Formula  Space group  Case  Functional  Remark  Result
a-InZnO (In:Zn = 2:1)  -  H atom (neighbours In at 1.75 Å (which has 4 O), In at 2.45 Å (5 O); nearest O at 2.69 and 2.72 Å) at an O vacancy holding two H (charge 0; as two H on metals; the missing O was bonded to 4 In; nearest metals In at 2.1 Å, In at 2.3 Å, In at 2.4 Å, In at 2.8 Å and Zn at 3.7 Å)  LAK on r2SCAN geometries  such values missed their lab check, which had only other elements; a learned potential made the glass  quadrupole coupling C_Q of ²H 0.062 MHz; field-gradient asymmetry η 0.12
AlN(0001) with three of every four top Al atoms bonded to NH2 and the fourth to NH3  -  recoil ejection of NH3 from the surface, single 2.618 eV recoil event, entire NH3 fragment knocked perpendicularly away from the surface, initially held by 1 N–Al bond with its N atom 0.61 Å lower than the highest atom, lateral cell area 1.00 nm², 0 K  r2SCAN molecular dynamics  may be off, as the trajectory didn't conserve energy well  force pulling the NH3 back (at 154.3 fs) 0.11 eV/Å
rutile SnO2  P42/mnm  Ni on Sn's site, in its lowest form at each charge  HSE  not checked against measurements  lowest principal value of the elastic dipole (positive if it expands the crystal) (charge 0) -16.8 eV; middle principal value of the elastic dipole (positive if it expands the crystal) (charge 0) -14.2 eV; highest principal value of the elastic dipole (positive if it expands the crystal) (charge 0) -11.6 eV
thermal ALD of TaN on N-terminated ε-TaN(10-11) from TaI5, then NH3, then H2  -  doses: 10 Pa for 2 s then 100 Pa for 10 s then 100 Pa for 10 s, with 5 s purges  a mean-field microkinetic model on RPBE//rev-vdW-DF2 (worse than guessing on published processes)  this model missed its lab check; the model lacks some of a nitride's states, so a lack of growth may be false; the window has gaps; a dose's limit may be the assumed depth at some temperatures; near this end, the deposit is partly or wholly a higher nitride  lowest temperature of the ALD window (scanned from 50 to 400 °C) 325 °C
gaseous NbCl5(PMe3)⁻  -  doublet, anion of: pentachloro(trimethylphosphine)niobium  ωB97X-D3(BJ)  -  zero-point energy 3.316 eV
MgZnO2 (Pmc2₁) containing 6.6×10²⁰ cm⁻³ Hf dopants on Zn sites (Hf occupancy of 3.12% of the Zn sites)  -  periodically doped ordered alloy, neutral impurities, r2SCAN cell parameters from before doping, excluding SOC  TASK on r2SCAN geometries  not checked against measurements  band velocity relative to the undoped band's (corrected for the array's band folding, conduction band, at the level that one electron per dopant would reach) 0.90; spectral weight kept by the unfolded band (conduction band, at the level that one electron per dopant would reach) 72 %; share of the band on Hf (conduction band, at the level that one electron per dopant would reach) 1.3 %; share of the band on the replaced atom before doping (conduction band, at the level that one electron per dopant would reach) 1.1 %
zinc-blende GaAs  F-43m  N on As's site next to S on As's site, charge +1, Cs symmetry  HSE06 at r2SCAN's lattice  the cell may be too small  mean distance from N to 4 Ga neighbours (for the defect's N, 64-site cell, one k-point) 2.076 Å; mean distance from S to 3 Ga neighbours (for the defect's S, 64-site cell, one k-point) 2.477 Å
F-terminated m-ZrO2(-111) (18.0 F nm⁻²)  -  reaction ZrH4* → Zr vacancy + ZrH4(g) at a top Zr atom (originally bonded to 6 F; already out on the surface, 6.4 Å from its lattice site), after surface restructuring, in a cell of 1.33 nm²  HSE06-D3(BJ)//r2SCAN+rVV10  not checked against measurements; includes a rearrangement of the surface; the surface has many rebuilt forms, and lower ones may exist; the surface is metastable, as it has a lower form  desorption energy of the etch product 4.44 eV
an extra He atom in amorphous TiN  -  mean over cells  r²SCAN  not checked against measurements; a learned potential made the glass  zero-point correction to the solution energy at the most stable site (from He gas) 0.07 eV; zero-point correction to the activation energy of permeation (from He gas) 0.08 eV; zero-point correction to the activation energy of diffusion 0.01 eV
GeSi3  P-4m2  Ir_Ge center, alloy with ordered site occupancies  DD-RSH-CAM  this method missed its lab check on levels  zero phonon line (hole capture at charge 0) 0.44 eV; relaxation energy (hole capture at charge 0) 0.13 eV; mean phonon energy (hole capture at charge 0) 31 meV; lower bound on the Huang Rhys factor (hole capture at charge 0) 4.2; classical barrier to nonradiative capture (hole capture at charge 0) 0.19 eV; emission peak if radiative (hole capture at charge 0) 0.31 eV
SiH3 adsorbed on Si-terminated Mo3Si(110) precovered with 17.7 F per nm²  -  A = 1.35 nm²  optB88-vdW//rev-vdW-DF2  the same calculation in rev-vdW-DF2 missed its lab check on clean surfaces; the surface itself rearranges; the layer rearranges into a higher form than its reference, and a lower one may exist  formation energy (against SiH4(g) and H2(g)) 1.25 eV; change in adsorption energy from the clean surface (positive if weaker) 2.23 eV
titanium disilicide  Cmcm  vacancy-mediated migration of Rh, replacing titanium, paired with a titanium vacancy, axes a < c < b, rich limits from the pure elements or spontaneous vacancy formation, competing compounds not considered  PBEsol on r2SCAN geometries  the same calculation in r2SCAN missed its lab check; diffusion in real samples may be far faster  activation energy of diffusion with equilibrium vacancies (Ti-rich) 7.11 eV; activation energy of diffusion with equilibrium vacancies (Si-rich) 5.10 eV
transition state of the gas-phase protolysis Ru(MeCp)2 + HI → Ru(MeCp)I + MeCpH  -  singlet path; MeCpH: 1-methylcyclopentadiene  ωB97X-D3(BJ)  -  H-C distance (forming bond) 1.13 Å; H-C Mayer bond order (forming bond) 0.80
Al(CH3)3* splitting into Al(CH3)2* and CH3* on the (001) facet of θ-CuAl2, Al-terminated, with 2.2 dmap ligands per nm² preadsorbed  -  1.83 nm² cell, dmap: 1-dimethylamino-2-propoxide  harmonic transition-state theory on optB88-vdW//rev-vdW-DF2  the same calculation in rev-vdW-DF2 missed its lab check on clean surfaces' barriers; the surface itself rearranges; the layer rearranges into a higher form than its reference, and a lower one may exist; getting through the layer probably has a higher barrier  log10 of the backward rate constant in s⁻¹ (300 °C, per site at unit coverages) 6.2
single Mo adatom on Mn-substituted Cu(111) (Mn in 1/4 of the top layer)  -  -  transition-state theory on RPBE with PBEsol's prefactor  not checked against measurements; functionals disagree on its spin; the added element's arrangement is assumed  rate per path of hopping in the easiest direction (25 °C) 740 s⁻¹; rate per path of hopping in the easiest direction (100 °C) 66000 s⁻¹; rate per path of hopping in the easiest direction (250 °C) 1.1e+07 s⁻¹; rate per path of hopping in the easiest direction (400 °C) 1.9e+08 s⁻¹
NbSi2  P6222  free-standing 0.78 nm thick (10-11) film, 20 atomic layers, both faces Si-terminated and cut 0.67 Å above the next Si layer, 300 K, current along [11-2-3]  PBEsol + non-self-consistent spin-orbit coupling on rescaled r2SCAN geometries  not checked against measurements; partly reconstructed from the ideal cut  ballistic conductance per width 1.84 G₀/nm; ballistic conductance per cross-sectional area 0.183 ×10¹⁵ S/m²; ratio to the bulk's ballistic conductance per area 0.485; ratio to the bulk's conductivity (at the same constant relaxation time) 0.212
Hf2Si2O5N2 glass  -  reaction Si-O + H2 → Si-H + H-O of one molecule with one Si-O bond, at one 1.59 Å bond picked as typical, with the attacked Si bonded to 2 O and 2 N, and the leaving O to 1 Si and 1 Hf at an angle of 171° to the bond, in the product  r2SCAN+rVV10  a learned potential made the glass; the attacked bond doesn't fully break  Bader charge of the attacked Si 3.07 e; Bader charge of the leaving O -1.43 e; Bader charge of the molecule's attacking H -0.67 e; Bader charge of the transferred H 0.64 e
non-crystalline In–Ga–Zn oxide with [In]:[Ga]:[Zn] = 5:1:3  -  Ga atom (bonded to 4 O; 3.26 Å from the defect) at an O vacancy (charge 0; the missing O was bonded to 2 In, 1 Ga and 1 Zn; nearest metals In at 1.7 Å, In at 1.9 Å, Zn at 2.6 Å, Ga at 3.2 Å and Ga at 3.3 Å)  r²SCAN  not checked against measurements; a learned potential made the glass; with the core hole its sign may differ  initial-state Ga 1s binding-energy shift (relative to its element's mean in the defect-free film) 0.38 eV; initial-state Ga 1s binding-energy shift (relative to the same atom without the defect) -0.10 eV
interstitial H in non-crystalline In-Si oxide of metal ratio In:Si = 5:1  -  -1 charge state, OH with O bonded to In×2 (2.10/2.11 Å), d(H···O) = 2.57 Å to the next O  r²SCAN  a learned potential made the glass; this method's wavenumbers just missed their lab check  harmonic O-H stretch wavenumber 3296 cm-1; O-H bond length 0.982 Å; Bader charge of H 0.51 e
bixbyite indium(III) oxide  Ia-3  Re_In center, 6-coordinate In site, mean In–O bond length 2.18 Å, spin-only moments 2 μB (charge +2) and 3 μB (charge +1), charge +2 in a higher-lying local minimum  HSE  such energies were too low in their lab check  vertical photoionization energy (electron release from charge +1) 1.71 eV
OH⁻-driven cleavage of the Si-O linkage of Si(OH)3-OH in water  -  associative pathway, 6 additional explicit waters, etchant concentration 1 mol/L  B3LYP-D4/C-PCM  this method missed its lab check  Gibbs energy rise at 25 °C (between the two points that set ωB97M-V's barrier) 71.3 kJ/mol
clean Pt(111) surface  -  C atom (in C9H15Pt; bonded to 2 H and C, and to Pt of the surface) of the adsorbed product of the step Pt(MeCp)Me3 → C9H15Pt* + H* (Pt(MeCp)Me3 dissociates at a C-H bond of the ring's methyl), coverage 0.94 × 10¹⁴ cm⁻²  PBEsol ΔSCF on r2SCAN+rVV10 geometries  its lab check passed, but had no case like this; the program warned about the relaxation's electronic state; the product may have lower forms  core-level C 1s binding energy (from the Fermi level, calibrated to one measured line) 283.92 eV
W(CH3)6/CH3CH(CH3)OH process for W, W(CH3)6(g) + 3 CH3CH(CH3)OH(g) → W(s) + 3 CH3C(CH3)O(g) + 6 CH4(g)  -  -  CCSD(T) with measured sublimation enthalpies  -  reaction enthalpy at 298 K -5.53 eV
a-InGaO (In:Ga = 2:1)  -  Ga atom (bonded to 5 O; 3.75 Å from the defect) at interstitial H (charge -1; as H on metal; nearest metals Ga at 1.7 Å, In at 1.9 Å, In at 2.9 Å, In at 3.2 Å and Ga at 3.6 Å)  r²SCAN  such values missed their lab check; a learned potential made the glass; usually not the lowest form at this charge; the sign means little, as η is near 1  quadrupole coupling C_Q of ⁷¹Ga 13.7 MHz; field-gradient asymmetry η 0.97
gas-phase formation of ZrH2Cl2 and BH2Cl from ZrHCl3 and BH3 via ligand exchange  -  -  collision-limit rate theory on CCSD(T)//ωB97X-D3(BJ)  not checked against measurements; no saddle was found, and the real rate may be far lower; the pair may be trapped as a complex  log10 of an upper bound on the rate constant in cm³ molecule⁻¹ s⁻¹ (100 °C, high-pressure limit) -25.0; log10 of an upper bound on the rate constant in cm³ molecule⁻¹ s⁻¹ (200 °C, high-pressure limit) -21.4; log10 of an upper bound on the rate constant in cm³ molecule⁻¹ s⁻¹ (300 °C, high-pressure limit) -19.1; log10 of an upper bound on the rate constant in cm³ molecule⁻¹ s⁻¹ (400 °C, high-pressure limit) -17.4
the reaction vtms* → Si(CH3)2(CHCH2)* + CH3* on Al/Cu-terminated η2-CuAl(001) (axes b < c < a)  -  vtms: vinyltrimethylsilane, SiC5H12  r2SCAN+rVV10//rev-vdW-DF2  not checked against measurements  reaction energy (each species adsorbed separately) -0.08 eV
S on Si's site near the interface of pseudomorphic Si0.75Ge0.25 on Si(001)  -  2.1 Å into Si from interface 1, 4-fold Si-coordinated site  r²SCAN  one site in one model; one charge is only metastable; the same calculation in HSE06 missed its lab check  transition level above valence band of Si0.75Ge0.25 (+2/+1) -0.03 eV
clean InAs(001)-β2(2×4)  -  reaction Al(CH3)3(g) → Al(CH3)2* + CH3* (dissociative adsorption; Al(CH3)2 goes to the As atom and CH3 to the In atom) at a threefold atom at the trench's edge and the dimer atom that it bears (bare In and bare As), 2.96 nm² cell  transition-state theory on rev-vdW-DF2//r2SCAN+rVV10  r2SCAN+rVV10 missed its lab check on barriers  log10 of the rate of crossing the barrier in s⁻¹ (from the gas at 1 Torr, per free site, 400 °C) 4.0; log10 of the rate of crossing the barrier in s⁻¹ (from the gas at 1 Torr, per free site, 550 °C) 3.3; log10 of the rate of crossing the barrier in s⁻¹ (from the gas at 1 Torr, per free site, 700 °C) 2.9; log10 of the rate constant of crossing the barrier in s⁻¹ (from the adsorbed state, 400 °C) 12.0; log10 of the rate constant of crossing the barrier in s⁻¹ (from the adsorbed state, 550 °C) 12.1; log10 of the rate constant of crossing the barrier in s⁻¹ (from the adsorbed state, 700 °C) 12.3
amorphous In-Ga-Zn oxide (In:Ga:Zn = 3:1:1)  -  In atom (bonded to 5 O; 3.37 Å from the defect) at an O vacancy (charge +2; the missing O was bonded to 3 In and 1 Zn; nearest metals In at 2.5 Å, In at 2.6 Å, Zn at 2.7 Å, In at 2.9 Å and In at 3.4 Å)  r²SCAN  not checked against measurements; a learned potential made the glass; without the cell's charged background, about 0.2 eV higher per unit of positive charge; with the core hole its sign may differ  initial-state In 1s binding-energy shift (relative to its element's mean in the defect-free film) 0.24 eV; initial-state In 1s binding-energy shift (relative to the same atom without the defect) 0.03 eV
α-cristobalite SiO2(101) with 4.9 single silanols per nm²  -  reaction O-Fe(C5H5)* + H2O + H2O → O-Fe(OH)* + CpH + H2O (co-reactant's ligand exchange; following O-H* + FeCp2 → O-Fe(C5H5)* + CpH; the grafted Fe is bonded to one O and one OH of the surface), 1.63 nm² cell  rev-vdW-DF2//r2SCAN+rVV10  not checked against measurements  co-adsorption energy of both molecules before reaction (negative if bound) -1.34 eV; reaction energy (from the separated reactants to the separated products) 0.26 eV; reaction energy (from the separated reactants to the adsorbed products, before desorption) -1.61 eV; desorption energy of both gaseous products 1.86 eV
Si  Fd-3m  interstitial Mo at the perfect 60° dislocation, Burgers vector 1/2⟨110⟩, line along ⟨110⟩, glide plane (111), core structure: glide set, with a 5/7 ring and its core atoms paired along the line, one defect per 15.4 Å of line  r²SCAN  -  distance from Mo to its nearest atom (at the core, charge 0) 2.32 Å; Löwdin charge of Mo (at the core, charge 0) 0.14 e; distance of its best site from the core's centre (charge 0) 4.0 Å; excess Voronoi volume of its best site in the clean core (charge 0) -0.6 %
the reaction SiH2Cl2* → SiH2Cl* + Cl* on Si-terminated PtSi(011) (axes b < a < c) precovered with 15.8 Si per nm²  -  1.58 nm² cell  r2SCAN+rVV10//rev-vdW-DF2  the same calculation in rev-vdW-DF2 missed its lab check on clean surfaces' barriers; the surface itself rearranges; the layer rearranges into a lower form than its reference; the search may have missed a lower arrangement of the layer  reverse activation barrier from the separately adsorbed products 1.72 eV